Relaxed structures from a DFT study of Al on Si's site next to Au on Si's site in Si (Fd-3m)

They can include metastable forms and reference structures, such as a clean host or a free molecule. Learned potentials proposed many of the starting structures, and made any amorphous part.

A periodic cell (AlAuSi254, charge +1, net moment 1 μB), relaxed in HSE06:
256
Lattice="-10.8781 10.8781 10.8781 10.8781 -10.8781 10.8781 10.8781 10.8781 -10.8781" pbc="T T T"
Si 10.878 8.158 -8.16
Si 8.161 10.878 -8.161
Si 9.516 6.801 -6.8
Si 10.871 5.464 -5.416
Si 8.159 8.162 -5.443
Si 4.079 4.08 -4.079
Si 9.513 4.083 -4.075
Si 6.801 6.797 -4.086
Si 12.239 6.813 -4.068
Si 9.535 9.517 -4.095
Si 6.816 12.239 -4.102
Si 5.467 13.608 -2.755
Si 5.424 2.723 -2.707
Si 10.867 2.729 -2.705
Si 8.155 5.444 -2.715
Si 13.589 5.436 -2.72
Si 5.442 8.161 -2.731
Si 10.881 8.169 -2.713
Si 8.186 10.887 -2.747
Si 2.721 16.317 -2.721
Si 4.07 1.36 -1.352
Si 14.957 1.358 -1.351
Si 1.358 4.084 -1.357
Si 6.798 4.079 -1.358
Si 12.237 4.08 -1.352
Si 17.676 4.078 -1.36
Si 4.093 6.794 -1.369
Si 9.525 6.798 -1.361
Si 14.958 6.795 -1.362
Si 6.844 9.507 -1.404
Si 4.113 12.25 -1.409
Si 1.377 14.946 -1.353
Si 1.358 20.395 -1.359
Si 9.512 1.361 -1.35
Si 5.508 10.911 -0.08
Si 5.429 0.004 0.011
Si 10.877 0.003 0.005
Si 16.321 -0.002 0.003
Si 2.714 2.723 0.004
Si 8.154 2.723 0.007
Si 13.595 2.718 0.004
Si 0 5.448 0.001
Si 5.438 5.438 0.002
Si 10.879 5.441 0.005
Si 16.306 5.428 -0.002
Si 2.708 8.16 -0.021
Si 8.169 8.16 -0.003
Si 13.596 8.157 -0.002
Si 2.812 13.613 -0.029
Si 0.009 16.298 0.009
Si 2.718 19.036 0.001
Si 4.199 9.505 1.226
Si 6.81 6.794 1.349
Si 6.825 12.237 1.347
Si 4.101 14.992 1.346
Si 4.074 -1.361 1.364
Si 9.52 -1.354 1.365
Si 14.958 -1.359 1.361
Si 1.357 1.361 1.358
Si 6.795 1.362 1.365
Si 12.236 1.361 1.363
Si 17.679 1.361 1.361
Si -1.357 4.084 1.359
Si 4.078 4.08 1.362
Si 9.518 4.081 1.361
Si 14.952 4.075 1.363
Si 1.366 6.809 1.368
Si 12.239 6.8 1.362
Si 9.528 9.517 1.358
Al 1.356 12.253 1.356
Si -1.354 14.945 1.377
Si 1.358 17.676 1.359
Si -1.36 20.395 1.358
Si 5.438 -2.717 2.721
Si 16.318 -2.72 2.719
Si 2.718 0.002 2.719
Si 8.156 0.003 2.722
Si 13.596 0 2.72
Si 0.003 2.722 2.715
Si 5.439 2.723 2.724
Si 10.876 2.721 2.723
Si 16.317 2.719 2.718
Si 2.719 5.441 2.72
Si 8.162 5.44 2.725
Si 13.596 5.439 2.721
Si -0.024 8.158 2.709
Si 5.446 8.165 2.712
Si 10.881 8.158 2.723
Si 8.171 10.879 2.716
Si 5.445 13.603 2.677
Si -2.721 16.316 2.722
Si 2.718 16.319 2.719
Au 2.793 10.695 2.797
Si -0.03 13.613 2.812
Si 4.076 -4.078 4.077
Si 9.515 -4.082 4.081
Si 14.956 -4.077 4.076
Si 1.363 -1.361 4.074
Si 6.796 -1.357 4.08
Si 12.234 -1.359 4.08
Si 17.678 -1.359 4.075
Si -1.352 1.36 4.07
Si 4.079 1.362 4.08
Si 9.514 1.364 4.081
Si 14.956 1.36 4.079
Si -4.08 4.08 4.08
Si 1.361 4.08 4.079
Si 6.796 4.086 4.083
Si 12.236 4.081 4.08
Si -1.372 6.793 4.094
Si 4.068 6.815 4.07
Si 9.521 6.797 4.083
Si 6.812 9.518 4.07
Si -1.41 12.249 4.113
Si 4.119 12.298 4.116
Si 1.345 14.992 4.101
Si 1.222 9.502 4.199
Si 16.311 -5.435 5.438
Si 2.72 -2.717 5.439
Si 8.154 -2.721 5.436
Si 13.596 -2.72 5.434
Si 0.01 0.004 5.429
Si 5.44 0.002 5.441
Si 10.874 0.001 5.437
Si 16.32 0.001 5.432
Si -2.707 2.723 5.425
Si 2.723 2.723 5.439
Si 8.158 2.724 5.444
Si 13.597 2.72 5.437
Si 0.001 5.438 5.439
Si 10.878 5.435 5.445
Si 5.435 5.453 5.435
Si -2.732 8.161 5.443
Si 2.71 8.165 5.447
Si 8.161 8.156 5.442
Si 5.433 10.854 5.433
Si 2.677 13.601 5.443
Si 8.16 13.591 5.435
Si 5.432 16.313 5.433
Si -0.081 10.91 5.509
Si -2.755 13.608 5.467
Si 9.518 -6.8 6.799
Si 6.797 -4.082 6.798
Si 12.237 -4.091 6.783
Si 4.079 -1.357 6.797
Si 9.515 -1.36 6.795
Si 14.958 -1.359 6.79
Si 1.364 1.362 6.796
Si 6.8 1.362 6.801
Si 12.236 1.36 6.795
Si -1.359 4.078 6.799
Si 4.082 4.086 6.797
Si 9.523 4.074 6.809
Si 14.957 4.083 6.791
Si -4.087 6.797 6.802
Si 1.348 6.794 6.811
Si 6.8 6.799 6.801
Si 12.238 6.798 6.8
Si -1.405 9.506 6.845
Si 4.069 9.518 6.811
Si 9.521 9.515 6.801
Si -4.102 12.239 6.817
Si 1.347 12.236 6.825
Si 6.797 12.243 6.798
Si 4.085 14.953 6.801
Si 10.873 -2.74 8.133
Si 13.601 0.002 8.148
Si 10.877 -8.158 8.16
Si 8.155 -5.443 8.156
Si 13.591 -5.439 8.155
Si 5.435 -2.721 8.154
Si 2.722 0.003 8.157
Si 8.16 -0.002 8.161
Si 0.007 2.722 8.155
Si 5.443 2.724 8.159
Si 10.886 2.71 8.171
Si -2.715 5.444 8.156
Si 2.724 5.439 8.162
Si 8.161 5.436 8.162
Si -5.444 8.162 8.16
Si -0.004 8.16 8.17
Si 5.441 8.157 8.162
Si 10.878 8.152 8.164
Si -8.162 10.878 8.162
Si -2.748 10.887 8.187
Si 2.716 10.879 8.171
Si 8.155 10.87 8.156
Si 5.434 13.591 8.16
Si 9.515 -9.516 9.515
Si 9.516 -4.078 9.516
Si 1.364 -1.354 9.521
Si 6.794 -1.361 9.515
Si 12.236 -1.382 9.481
Si 9.531 1.345 9.532
Si -1.35 1.361 9.513
Si 4.08 1.364 9.515
Si -4.075 4.083 9.513
Si 1.36 4.08 9.519
Si 6.808 4.074 9.524
Si -6.801 6.801 9.517
Si -1.362 6.798 9.526
Si 4.082 6.798 9.522
Si 9.525 6.786 9.526
Si -4.096 9.517 9.536
Si 1.357 9.517 9.528
Si 6.8 9.515 9.522
Si 8.159 -8.158 10.878
Si 8.132 -2.74 10.874
Si 10.858 -0.098 10.859
Si 0.005 0.003 10.878
Si 5.436 0.001 10.875
Si -2.705 2.73 10.867
Si 2.722 2.721 10.877
Si 8.17 2.71 10.887
Si 0.004 5.442 10.879
Si 5.445 5.436 10.879
Si -5.416 5.464 10.872
Si -2.713 8.169 10.882
Si 2.723 8.158 10.882
Si 8.163 8.152 10.879
Si 10.875 10.877 10.876
Si 6.782 -4.091 12.238
Si 4.079 -1.36 12.234
Si 9.48 -1.383 12.237
Si 1.363 1.361 12.237
Si 6.794 1.36 12.237
Si -1.353 4.081 12.238
Si 4.08 4.081 12.237
Si -4.069 6.813 12.24
Si 1.361 6.8 12.24
Si 6.799 6.798 12.238
Si 8.153 -5.44 13.592
Si 5.433 -2.72 13.596
Si 2.719 0 13.597
Si 8.147 0.002 13.602
Si 0.004 2.718 13.595
Si 5.436 2.72 13.598
Si -2.72 5.437 13.59
Si 2.721 5.439 13.596
Si -0.002 8.157 13.597
Si 4.075 -4.077 14.956
Si 1.361 -1.359 14.959
Si 6.789 -1.359 14.959
Si -1.352 1.358 14.958
Si 4.078 1.361 14.957
Si -4.077 4.076 14.963
Si 1.362 4.076 14.953
Si 6.79 4.083 14.958
Si 5.437 -5.435 16.312
Si 2.718 -2.72 16.319
Si 0.003 -0.002 16.322
Si 5.432 0.001 16.321
Si 2.717 2.719 16.318
Si -0.003 5.429 16.307
Si 4.074 -1.358 17.679
Si 1.36 1.361 17.68

A periodic cell (AlAuSi254, net moment 2 μB), relaxed in r2SCAN:
256
Lattice="-10.8885 10.8885 10.8885 10.8885 -10.8885 10.8885 10.8885 10.8885 -10.8885" pbc="T T T"
Si 10.887 10.887 -10.889
Si 8.167 10.887 -8.168
Si 9.525 6.809 -6.804
Si 10.885 5.47 -5.423
Si 8.165 8.169 -5.446
Si 9.525 4.086 -4.081
Si 14.977 4.106 -4.059
Si 6.806 6.804 -4.087
Si 12.25 6.821 -4.069
Si 9.536 9.527 -4.091
Si 6.819 12.249 -4.099
Si 5.434 2.721 -2.714
Si 10.886 2.724 -2.721
Si 16.332 2.724 -2.718
Si 8.165 5.446 -2.719
Si 13.607 5.46 -2.707
Si 5.445 8.165 -2.728
Si 10.889 8.177 -2.713
Si 2.723 10.888 -2.723
Si 8.181 10.893 -2.737
Si 5.465 13.614 -2.747
Si 2.722 16.329 -2.719
Si 4.076 1.359 -1.355
Si 9.527 1.362 -1.359
Si 14.972 1.36 -1.359
Si 1.36 4.081 -1.361
Si 6.806 4.08 -1.36
Si 12.249 4.084 -1.359
Si 4.089 6.782 -1.384
Si 9.53 6.804 -1.36
Si 6.829 9.521 -1.384
Si 4.112 12.258 -1.394
Si 1.383 14.955 -1.345
Si 5.438 0.001 0.006
Si 10.891 0.003 0
Si 2.72 2.722 0.003
Si 8.166 2.722 0.002
Si 13.608 2.72 0.001
Si 5.444 5.44 -0.001
Si 10.889 5.444 0.003
Si 16.322 5.436 0.001
Si 2.711 8.137 -0.042
Si 8.17 8.167 -0.001
Si 5.473 10.899 -0.041
Si 2.805 13.617 -0.008
Si 0.009 16.314 0.01
Si 2.72 19.054 0
Si 4.122 9.488 1.244
Si 4.079 -1.362 1.363
Si 9.532 -1.354 1.362
Si 14.972 -1.362 1.361
Si 1.36 1.36 1.361
Si 6.805 1.361 1.363
Si 12.249 1.362 1.362
Si 17.693 1.359 1.361
Si -1.361 4.082 1.361
Si 4.084 4.082 1.363
Si 9.527 4.084 1.362
Si 14.965 4.078 1.363
Si 1.361 6.804 1.36
Si 6.808 6.802 1.355
Si 12.249 6.806 1.363
Si 9.528 9.527 1.363
Al 1.398 12.213 1.396
Si 6.806 12.25 1.361
Si -1.344 14.955 1.384
Si 4.111 15.003 1.352
Si 1.362 17.692 1.362
Si 5.444 -2.719 2.723
Si 10.894 -2.716 2.721
Si 2.722 0.001 2.723
Si 8.167 0.002 2.724
Si 13.611 0 2.722
Si 0.003 2.722 2.72
Si 5.446 2.723 2.725
Si 10.888 2.723 2.725
Si 16.327 2.716 2.721
Si 2.721 5.444 2.72
Si 8.167 5.444 2.725
Si 13.609 5.444 2.724
Si -0.039 8.138 2.711
Si 5.435 8.175 2.707
Si 10.887 8.165 2.725
Si -2.722 10.888 2.723
Si 8.167 10.89 2.721
Si 5.472 13.651 2.712
Si -2.719 16.329 2.723
Si 2.723 16.333 2.723
Si -0.001 19.054 2.721
Si -0.006 13.618 2.805
Au 2.856 10.758 2.852
Si 4.082 -4.081 4.083
Si 9.535 -4.075 4.083
Si 14.97 -4.083 4.081
Si 1.362 -1.362 4.08
Si 6.804 -1.359 4.083
Si 12.25 -1.358 4.084
Si 17.693 -1.36 4.082
Si -1.356 1.36 4.077
Si 4.084 1.362 4.085
Si 9.526 1.364 4.085
Si 14.968 1.36 4.084
Si 1.363 4.082 4.084
Si 6.805 4.087 4.087
Si 12.247 4.085 4.085
Si 17.686 4.075 4.083
Si -1.383 6.783 4.089
Si 4.074 6.816 4.074
Si 9.524 6.806 4.088
Si -4.085 9.528 4.082
Si 1.248 9.49 4.122
Si 6.794 9.536 4.074
Si -1.392 12.258 4.111
Si 4.122 12.365 4.123
Si 1.352 15.004 4.112
Si 5.444 -5.439 5.445
Si 16.33 -5.444 5.442
Si 2.722 -2.719 5.445
Si 8.165 -2.72 5.442
Si 13.61 -2.723 5.442
Si 0.005 0.001 5.439
Si 5.445 0.002 5.446
Si 10.887 0.002 5.445
Si 16.333 0 5.442
Si -2.714 2.722 5.434
Si 2.724 2.723 5.446
Si 13.609 2.723 5.445
Si -0.001 5.441 5.444
Si 5.439 5.454 5.44
Si -2.727 8.166 5.445
Si 2.708 8.176 5.435
Si 8.157 8.171 5.44
Si 13.609 8.165 5.446
Si -5.447 10.888 5.445
Si 5.435 10.903 5.436
Si 10.887 10.886 5.447
Si 8.168 2.725 5.45
Si 10.886 5.442 5.45
Si -0.04 10.9 5.473
Si -2.747 13.614 5.465
Si 2.711 13.652 5.474
Si 9.529 -6.806 6.806
Si 6.806 -4.079 6.807
Si 12.249 -4.097 6.79
Si 4.082 -1.359 6.805
Si 9.525 -1.361 6.802
Si 14.971 -1.361 6.803
Si 1.362 1.362 6.805
Si 6.807 1.362 6.808
Si 12.25 1.36 6.807
Si -1.36 4.081 6.806
Si 4.087 4.087 6.805
Si 9.534 4.077 6.818
Si 14.972 4.085 6.802
Si -4.086 6.804 6.806
Si 1.356 6.803 6.808
Si 6.804 6.806 6.805
Si 12.25 6.803 6.808
Si -1.383 9.522 6.828
Si 4.074 9.537 6.796
Si 9.524 9.524 6.805
Si -4.098 12.249 6.819
Si 1.361 12.25 6.808
Si 6.807 12.256 6.809
Si 10.885 -2.743 8.141
Si 10.889 -8.168 8.167
Si 13.607 -5.459 8.151
Si 8.164 -5.447 8.165
Si 5.441 -2.72 8.166
Si 2.723 0.003 8.168
Si 8.17 0 8.17
Si 0.002 2.722 8.167
Si 5.45 2.725 8.169
Si 10.898 2.712 8.185
Si -2.72 5.446 8.165
Si 2.724 5.445 8.167
Si 8.168 5.443 8.169
Si -5.446 8.169 8.166
Si -0.001 8.167 8.17
Si 5.439 8.171 8.157
Si 10.886 8.161 8.169
Si -8.169 10.887 8.167
Si -2.737 10.892 8.181
Si 2.72 10.891 8.168
Si 8.166 10.886 8.167
Si 9.527 -9.527 9.528
Si 6.806 -6.806 9.531
Si 4.083 -4.074 9.537
Si 9.525 -4.085 9.525
Si 1.362 -1.354 9.534
Si 6.802 -1.361 9.526
Si 12.241 -1.39 9.495
Si 9.544 1.339 9.544
Si -1.36 1.362 9.528
Si 4.085 1.364 9.527
Si -4.082 4.086 9.525
Si 1.361 4.084 9.527
Si 6.818 4.077 9.535
Si -6.805 6.809 9.526
Si -1.361 6.805 9.53
Si 4.087 6.806 9.525
Si 9.534 6.793 9.535
Si -4.092 9.527 9.536
Si 1.362 9.527 9.529
Si 6.805 9.524 9.525
Si 12.247 9.526 9.527
Si 8.166 -8.168 10.89
Si 10.886 -5.445 10.886
Si 2.72 -2.716 10.895
Si 8.142 -2.742 10.885
Si 10.882 -0.083 10.881
Si -0.001 0.003 10.892
Si 5.445 0.002 10.888
Si -2.722 2.724 10.887
Si 2.724 2.723 10.888
Si 8.185 2.713 10.899
Si 0.001 5.444 10.889
Si 5.449 5.442 10.886
Si -5.424 5.469 10.885
Si -2.714 8.177 10.889
Si 2.724 8.165 10.888
Si 8.168 8.161 10.887
Si 5.446 10.886 10.888
Si 9.496 -1.389 12.241
Si 1.361 1.362 12.25
Si -1.36 4.083 12.249
Si 4.085 4.085 12.248
Si -4.07 6.821 12.25
Si 1.362 6.806 12.249
Si 9.526 9.526 12.248
Si 6.79 -4.096 12.25
Si 4.085 -1.357 12.251
Si 6.807 1.361 12.251
Si 6.807 6.803 12.25
Si 8.152 -5.458 13.607
Si 5.442 -2.722 13.611
Si 2.721 0 13.611
Si -0.001 2.719 13.609
Si 5.444 2.723 13.609
Si 2.722 5.444 13.609
Si -2.708 5.46 13.607
Si 5.445 8.165 13.61
Si 4.081 -4.082 14.971
Si 1.36 -1.362 14.973
Si -1.36 1.359 14.973
Si 4.084 1.36 14.969
Si -4.06 4.106 14.978
Si 1.362 4.078 14.965
Si 6.802 4.085 14.972
Si 5.442 -5.443 16.33
Si -2.719 2.723 16.333
Si 2.72 2.716 16.327
Si -0.001 5.436 16.323
Si 4.081 -1.36 17.693
Si 1.36 1.359 17.694
Si 4.083 4.074 17.686

A periodic cell (AlAuSi254), relaxed in r2SCAN:
256
Lattice="-10.8885 10.8885 10.8885 10.8885 -10.8885 10.8885 10.8885 10.8885 -10.8885" pbc="T T T"
Si 6.806 9.528 -6.808
Si 10.888 5.456 -5.431
Si 8.168 8.168 -5.446
Si 5.446 10.887 -5.446
Si 4.08 4.098 -4.069
Si 9.522 4.084 -4.084
Si 6.805 6.807 -4.082
Si 12.251 6.811 -4.079
Si 4.082 9.532 -4.081
Si 9.548 9.526 -4.102
Si 6.823 12.249 -4.102
Si 8.201 10.895 -2.752
Si 5.471 13.618 -2.752
Si 5.428 2.729 -2.706
Si 8.165 5.447 -2.719
Si 13.606 5.424 -2.743
Si 2.719 5.466 -2.703
Si 5.447 8.175 -2.72
Si 10.894 8.172 -2.72
Si 2.727 10.894 -2.716
Si 2.72 16.324 -2.714
Si 9.523 1.362 -1.363
Si 1.359 4.096 -1.351
Si 6.802 4.089 -1.357
Si 12.248 4.075 -1.368
Si 17.691 4.079 -1.367
Si 9.535 6.803 -1.363
Si 14.969 6.791 -1.376
Si 6.859 9.524 -1.403
Si 4.121 12.27 -1.397
Si 1.36 20.414 -1.357
Si 4.072 1.365 -1.349
Si 4.088 6.835 -1.334
Si 1.386 14.948 -1.339
Si 5.533 10.928 -0.075
Si 5.427 0.004 0.019
Si 10.889 0.005 -0.003
Si 21.774 -0.001 -0.001
Si 2.718 2.73 0.007
Si 8.166 2.726 0.001
Si 13.607 2.716 -0.005
Si 10.892 5.44 -0.003
Si 16.318 5.429 -0.007
Si 0.004 5.465 0.009
Si 5.443 5.453 0.008
Si 2.723 8.227 0.041
Si 8.179 8.169 -0.003
Si 13.61 8.158 -0.009
Si 2.8 13.603 0.003
Si 0.008 16.306 0.013
Si 2.719 19.051 0.005
Si 4.216 9.615 1.295
Si 6.857 12.266 1.34
Si 4.117 15.003 1.339
Si 4.074 -1.363 1.371
Si 9.532 -1.351 1.362
Si 14.973 -1.359 1.358
Si 1.358 1.364 1.36
Si 6.804 1.365 1.364
Si 12.247 1.361 1.36
Si 17.694 1.361 1.358
Si -1.362 4.091 1.36
Si 4.081 4.092 1.367
Si 9.528 4.085 1.361
Si 14.962 4.073 1.359
Si 1.358 6.837 1.384
Si 6.814 6.811 1.358
Si 12.252 6.801 1.359
Si 9.541 9.526 1.36
Al 1.398 12.207 1.411
Si -1.356 14.951 1.383
Si 1.36 17.686 1.363
Si 5.445 -2.721 2.725
Si 10.895 -2.713 2.72
Si 16.334 -2.721 2.72
Si 2.719 0.003 2.724
Si 8.166 0.004 2.724
Si 13.607 -0.002 2.721
Si 19.056 -0.001 2.718
Si 0.002 2.728 2.717
Si 5.446 2.73 2.725
Si 10.887 2.723 2.724
Si 16.319 2.708 2.719
Si 8.17 5.448 2.727
Si 13.608 5.439 2.722
Si 2.719 5.457 2.723
Si -0.087 8.119 2.739
Si 5.452 8.191 2.717
Si 10.895 8.162 2.724
Si 8.185 10.892 2.718
Si 5.507 13.656 2.679
Si 2.726 16.324 2.717
Si -0.002 19.051 2.719
Si -0.029 13.605 2.804
Au 2.763 10.676 2.89
Si 4.18 12.289 4.006
Si 9.54 -4.072 4.085
Si 14.969 -4.076 4.083
Si 1.363 -1.364 4.076
Si 6.805 -1.359 4.084
Si 12.248 -1.356 4.086
Si -1.355 1.362 4.073
Si 4.084 1.366 4.082
Si 9.524 1.366 4.087
Si 14.964 1.354 4.085
Si 1.359 4.09 4.082
Si 6.802 4.095 4.088
Si 12.249 4.08 4.086
Si 17.672 4.064 4.083
Si -1.417 6.763 4.096
Si 4.061 6.842 4.076
Si 9.536 6.8 4.088
Si 14.966 6.804 4.082
Si 6.83 9.527 4.08
Si -1.411 12.253 4.121
Si 1.352 14.984 4.095
Si -1.363 17.691 4.082
Si 4.081 17.69 4.078
Si 1.155 9.495 4.156
Si 16.326 -5.436 5.447
Si 2.723 -2.724 5.44
Si 8.166 -2.722 5.444
Si 13.61 -2.718 5.445
Si 0.012 0.003 5.431
Si 5.445 0.003 5.444
Si 10.885 0.003 5.447
Si -2.714 2.721 5.431
Si 2.726 2.73 5.44
Si 13.608 2.718 5.447
Si -0.01 5.44 5.446
Si 16.323 5.441 5.442
Si 5.433 5.469 5.434
Si 2.667 8.183 5.433
Si 8.178 8.163 5.448
Si 13.609 8.163 5.449
Si 5.445 10.881 5.419
Si 2.711 13.566 5.387
Si 5.443 16.325 5.434
Si 8.165 2.729 5.45
Si 10.891 5.436 5.454
Si -2.748 8.159 5.454
Si -0.109 10.882 5.518
Si -2.76 13.617 5.469
Si 9.532 -6.804 6.807
Si 6.803 -4.087 6.802
Si 12.25 -4.087 6.8
Si 4.082 -1.361 6.799
Si 9.525 -1.36 6.809
Si 1.368 1.364 6.797
Si 6.806 1.364 6.808
Si 12.248 1.359 6.812
Si -1.362 4.079 6.805
Si 4.085 4.095 6.8
Si 9.534 4.075 6.821
Si 14.969 4.084 6.802
Si -4.1 6.8 6.811
Si 1.348 6.801 6.812
Si 6.806 6.808 6.804
Si 12.252 6.8 6.811
Si 4.061 9.531 6.78
Si 9.536 9.523 6.811
Si 1.351 12.23 6.788
Si -4.11 12.252 6.826
Si 6.808 12.25 6.796
Si 4.084 14.941 6.775
Si -1.43 9.516 6.862
Si 5.435 8.175 8.148
Si 10.891 -8.16 8.172
Si 8.165 -5.446 8.165
Si 5.438 -2.726 8.159
Si 10.89 -2.733 8.156
Si 2.725 0.003 8.161
Si 8.165 0 8.172
Si 0.011 2.724 8.159
Si 5.446 2.73 8.163
Si 10.896 2.71 8.191
Si -2.719 5.448 8.163
Si 2.72 5.445 8.167
Si 8.167 5.442 8.169
Si -5.454 8.169 8.171
Si -0.012 8.166 8.174
Si 10.891 8.157 8.175
Si -8.169 10.89 8.173
Si -2.767 10.892 8.205
Si 2.717 10.888 8.159
Si 8.167 10.884 8.161
Si 0 13.606 8.155
Si 5.441 13.601 8.157
Si 9.526 -9.525 9.525
Si 9.524 -4.08 9.528
Si 1.367 -1.358 9.526
Si 6.795 -1.365 9.523
Si 12.246 -1.372 9.516
Si -1.342 1.362 9.517
Si 4.083 1.366 9.522
Si -4.075 4.089 9.521
Si 1.365 4.084 9.528
Si 6.812 4.079 9.532
Si -6.808 6.807 9.528
Si -1.363 6.805 9.534
Si 4.085 6.81 9.519
Si 9.535 6.789 9.537
Si 1.358 9.528 9.524
Si 6.803 9.523 9.52
Si 4.081 12.244 9.522
Si 9.536 1.341 9.55
Si -4.111 9.527 9.554
Si 8.167 -8.164 10.886
Si 8.132 -2.744 10.885
Si 10.864 -0.083 10.895
Si 0.009 0.001 10.887
Si 5.439 0.001 10.884
Si -2.689 2.74 10.871
Si 2.724 2.723 10.888
Si 8.172 2.713 10.898
Si 5.446 5.447 10.883
Si -5.419 5.471 10.882
Si 0.01 5.451 10.888
Si -2.717 8.179 10.893
Si 2.726 8.171 10.883
Si 8.167 8.16 10.884
Si 5.447 10.887 10.884
Si 6.781 -4.101 12.247
Si 4.081 -1.364 12.244
Si 1.367 1.362 12.25
Si -1.343 4.092 12.249
Si 4.083 4.088 12.246
Si 1.367 6.813 12.248
Si 6.805 6.804 12.248
Si 9.525 9.524 12.246
Si 9.482 -1.395 12.252
Si 6.797 1.36 12.251
Si -4.068 6.822 12.252
Si 8.13 -5.472 13.608
Si 5.435 -2.725 13.609
Si 2.722 -0.001 13.612
Si 8.15 -0.002 13.615
Si 0.009 2.723 13.61
Si 5.438 2.726 13.61
Si 2.724 5.449 13.609
Si 8.163 5.44 13.611
Si -2.699 5.462 13.605
Si 1.364 -1.363 14.975
Si 6.792 -1.363 14.975
Si -1.348 1.361 14.973
Si 4.081 1.367 14.975
Si -4.048 4.106 14.972
Si 1.366 4.085 14.97
Si 6.793 4.089 14.975
Si 0.007 -0.001 16.339
Si 5.434 0.002 16.337
Si -2.713 2.721 16.329
Si 2.721 2.731 16.341
Si 0.003 5.441 16.328
Si 4.077 -1.359 17.697
Si 1.363 1.365 17.7
